DFT results

Within HSE, LuScB$_2$O$_6$ [R-3, #148] (uniaxial strain ε = +0.5% along [0001]) is found to have a calculated band gap of 6.58 eV.
Within r2SCAN+SOC, Mg$_4$LaSi$_3$ [P4/mmm, #123] is found to have a density of states N(E) averaged over approximately E$_F$ ± 0.2 eV of 0.291 states/eV per atom.
Within BEEF-vdW, BeTlAlSe$_4$ [I-4, #82] (remark: without LO-TO splitting) is found to have a highest-frequency Γ mode without LO–TO splitting of 454 cm^-1.
Within r²SCAN, CsAuMgTe$_2$ [Cmme, #67] ((010) in-plane biaxial strain of +3%) is found to have an energy difference ΔE with respect to the unstrained lattice of 5.306 meV/atom and an avg. in-plane stress (+ = tension) of 0.749 GPa.
Within WC, KGaSe$_2$ [C2/c, #15] ((001) in-plane biaxial strain of +2.4%) is found to have a volume of 30.5 Å³/atom.
FeIr$_7$ [Fm-3m, #225] (pressure: 5 GPa) was studied in AM05 (remark: not the ground state; doubtful), where its density of states N(E) averaged over approximately E$_F$ ± 0.2 eV equals 1.091 states/eV per atom.
Within HSE, In$_4$O$_5$Te [C2/m, #12] is found to have a density of states N(E) averaged over approximately E$_F$ ± 0.2 eV of 0.078 states/eV per atom.
Within MACE-MPA-0 (machine-learned potential), Ti$_4$Al$_3$ [P6/mmm, #191] (strained +3% in shear between [1-100] and [0001]) is found to have an energy difference ΔE with respect to the unstrained lattice of 2.423 meV/atom and a shear stress component of 1.554 GPa.
B$_3$N$_2$As [I-4m2, #119] (uniaxial strain ε = -3.6% along [001]) was studied in r²SCAN, where its cell length a equals 2.869 angstrom, its c-axis lattice parameter equals 11.71 angstrom, its D$_{calc}$ equals 4.664 g/cm^3, its average nearest-neighbor distance equals 1.697 angstrom, its shortest N nearest-neighbour distance equals 1.648 angstrom and its distance from N to its farthest first-shell neighbor equals 1.654 angstrom.
Within HSE06+D3(BJ), ordered InSe$_{2.5}$S$_{0.5}$ [P1, #1] (+2% [001] uniaxial strain, lateral dimensions fixed) is found to have a calculated band gap of 1.37 eV.
Within MACE-MPA-0 (machine-learned potential), ordered PbHgS$_{0.5}$Te$_{1.5}$ [R3m, #160] is found to have a ΔH$_f$ of -0.18 eV per atom.
Within r²SCAN, CaYPt$_2$ [P4/mmm, #123] (uniaxial strain ε = +1.5% along [001]) is found to have a calculated band gap of 0.00 eV.